r²SCAN+U run on Mn3O4 [Pbcm], at 600 K finished: a-axis lattice thermal conductivity = 2.4 W/mK, lattice thermal conductivity along the b axis = 2.3 W/mK, lattice thermal conductivity along [001] = 2.7 W/mK
DFT-r2SCAN run on CaTe2O5 [Pbcn], for T = 300 K finished: a-axis lattice thermal conductivity = 1.6 W/mK, lattice thermal conductivity along the b axis = 0.94 W/mK, lattice thermal conductivity along [001] = 1.4 W/mK
DFT-r2SCAN run on B2 nickel monosilicide finished: root mean square electron velocity on the Fermi surface = 0.83 ×10⁶ m/s, logarithmic average phonon frequency ω_log = 13 meV, λ-weighted rms phonon frequency √⟨ω²⟩ = 18 meV, λ⟨ω²⟩ = 160 meV², phonon energy at which the cumulative electron-phonon coupling λ(ω) reaches half its total = 13 meV, highest phonon energy ħω_max = 47 meV
DFT-r2SCAN run on Hf2Ag [I4/mmm] finished: superconducting transition temperature for μ* = 0.10 = 0.00 K, superconducting transition temperature for μ* = 0.16 = 0.00 K
DFT-r2SCAN run on barium hexafluorohafnate (BaHfF6) [Cmme] (remark: has imaginary modes) finished: largest ωLO among the polar modes = 557 cm⁻¹
DFT-r2SCAN run on lanthanum oxysulphate (La2O2(SO4)) [C2/c] finished: electron Fröhlich coupling constant = 4.50, conduction-band polaron binding energy = 266 meV, electron polaron mass = 5.3 m₀, Fröhlich α (holes) = 7.45, average LO phonon energy = 55 meV
DFT-r2SCAN run on SmBi2O4Br [P4/mmm], for T = 600 K finished: median mean free path (MFP) of heat-conducting phonons = 18 nm, median group speed of heat-conducting phonon modes = 2.1 km/s, median heat-carrier lifetime = 7.5 ps
r²SCAN+rVV10 run on Y2ScIn3Se6 [C2/m] finished: Y root mean square displacement (1D RMSD) at 298 K = 0.102 angstrom, Sc root mean square displacement (1D RMSD) at 298 K = 0.102 angstrom, In root mean square displacement (1D RMSD) at 298 K = 0.187 angstrom, Se root mean square displacement (1D RMSD) at 298 K = 0.106 angstrom